DFT results

formula	system	method	remark	result
Pt_2 on Si(111):CH3, one CH3 per outermost Si atom	lowest form found, unreacted with the surface	rev-vdW-DF2	the same calculation in r2SCAN+rVV10 missed its lab check; includes a reaction with the surface; rests on an intact structure that is metastable against reacting with the surface	average adatom–adatom binding energy per atom of the cluster, isolated-adatom reference (positive = attractive) -1.65 eV; single-atom removal energy, referenced to an isolated adatom on the surface -3.30 eV
a 4-atom Mn cluster on bare GaN(10-10)	lowest form found, unreacted with the surface	HSE06+D3(BJ)//r2SCAN+rVV10	the same calculation in r2SCAN+rVV10 missed its lab check; a much lower form may have been missed; the flat form isn't level	average adatom–adatom binding energy per atom of the cluster, isolated-adatom reference (positive = attractive) 0.18 eV; average binding energy per atom of the supported cluster, free-atom reference (positive = bound) 2.42 eV; fragmentation energy, N → 2 + 2 atoms, both fragments adsorbed 0.76 eV
adsorbed Al cluster of size n = 3 on Ru(0001)	lowest form found, unreacted with the surface	r2SCAN+rVV10	this method missed its lab check	average adatom–adatom binding energy per atom of the cluster, isolated-adatom reference (positive = attractive) 0.16 eV; energy per atom relative to the bulk metal -0.92 eV; average binding energy per atom of the supported cluster, free-atom reference (positive = bound) 4.66 eV
adsorbed Pt cluster of size n = 4 on W(110)	lowest form found, unreacted with the surface	RPBE	the same calculation in r2SCAN+rVV10 missed its lab check	average adatom–adatom binding energy per atom of the cluster, isolated-adatom reference (positive = attractive) 0.05 eV; single-atom removal energy, referenced to an isolated adatom on the surface 0.12 eV; energy per atom relative to the bulk metal -1.10 eV; average binding energy per atom of the supported cluster, free-atom reference (positive = bound) 5.93 eV; fragmentation energy, N → 2 + 2 atoms, both fragments adsorbed 0.25 eV
Ru cluster with 3 atoms on a free-standing MoS2 single layer containing V_S at one in 16 top S sites	lowest form found, unreacted with the surface	DFT-PBEsol	the same calculation in r2SCAN+rVV10 missed its lab check; each separated part has a vacancy of its own	average adatom–adatom binding energy per atom of the cluster, isolated-adatom reference (positive = attractive) -0.01 eV; single-atom removal energy, referenced to an isolated adatom on the surface 0.10 eV
cluster of 3 Mo atoms on the bare TaC(100) surface	lowest form found, unreacted with the surface	r2SCAN+rVV10	this method missed its lab check	average adatom–adatom binding energy per atom of the cluster, isolated-adatom reference (positive = attractive) 1.16 eV; single-atom removal energy, referenced to an isolated adatom on the surface 1.68 eV; energy per atom relative to the bulk metal 1.83 eV; average binding energy per atom of the supported cluster, free-atom reference (positive = bound) 4.16 eV
adsorbed Rh cluster of size n = 3 on Ta(110)	lowest form found, unreacted with the surface	r2SCAN+rVV10	this method missed its lab check	average adatom–adatom binding energy per atom of the cluster, isolated-adatom reference (positive = attractive) -0.06 eV; single-atom removal energy, referenced to an isolated adatom on the surface -0.02 eV; energy per atom relative to the bulk metal -0.91 eV; average binding energy per atom of the supported cluster, free-atom reference (positive = bound) 6.69 eV
a 6-atom Ta cluster on bare MgO(100)	lowest form found, unreacted with the surface	rev-vdW-DF2	the same calculation in r2SCAN+rVV10 missed its lab check	average adatom–adatom binding energy per atom of the cluster, isolated-adatom reference (positive = attractive) 3.70 eV; energy per atom relative to the bulk metal 2.65 eV; average binding energy per atom of the supported cluster, free-atom reference (positive = bound) 5.61 eV; fragmentation energy, N → 4 + 2 atoms, both fragments adsorbed 5.17 eV; fragmentation energy, N → 3 + 3 atoms, both fragments adsorbed 6.92 eV
cluster of 6 Sn atoms on the bare TiN(100) surface	lowest form found, unreacted with the surface	r2SCAN+rVV10	this method missed its lab check; a larger cell may hold a lower, longer shape	average adatom–adatom binding energy per atom of the cluster, isolated-adatom reference (positive = attractive) 0.21 eV; single-atom removal energy, referenced to an isolated adatom on the surface 0.30 eV; average binding energy per atom of the supported cluster, free-atom reference (positive = bound) 3.22 eV; fragmentation energy, N → 4 + 2 atoms, both fragments adsorbed 0.03 eV; fragmentation energy, N → 3 + 3 atoms, both fragments adsorbed 0.10 eV
Rh_5 cluster on α-cristobalite SiO2(101) with 4.9 single silanols per nm²	lowest form found, unreacted with the surface	r2SCAN+rVV10	this method missed its lab check; may include a change of the surface itself; rests on an intact structure that is metastable against reacting with the surface	average adatom–adatom binding energy per atom of the cluster, isolated-adatom reference (positive = attractive) 1.69 eV; single-atom removal energy, referenced to an isolated adatom on the surface 2.39 eV; energy per atom relative to the bulk metal 2.83 eV; average binding energy per atom of the supported cluster, free-atom reference (positive = bound) 2.96 eV; fragmentation energy, N → 3 + 2 atoms, both fragments adsorbed 3.51 eV
magnesium cluster (n = 5) on a bare alpha-phase Al2O3(0001) substrate	lowest form found, unreacted with the surface	r2SCAN+rVV10	this method missed its lab check	average adatom–adatom binding energy per atom of the cluster, isolated-adatom reference (positive = attractive) 0.17 eV; single-atom removal energy, referenced to an isolated adatom on the surface 0.42 eV; energy per atom relative to the bulk metal -0.05 eV; average binding energy per atom of the supported cluster, free-atom reference (positive = bound) 1.87 eV; fragmentation energy, N → 3 + 2 atoms, both fragments adsorbed 0.59 eV
cluster of 6 Ru atoms on the bare IrO2(110) surface	lowest form found, unreacted with the surface	DFT-PBEsol	the same calculation in r2SCAN+rVV10 missed its lab check; may include a change of the surface itself; the thin slab distorts	average adatom–adatom binding energy per atom of the cluster, isolated-adatom reference (positive = attractive) 1.58 eV; single-atom removal energy, referenced to an isolated adatom on the surface 2.18 eV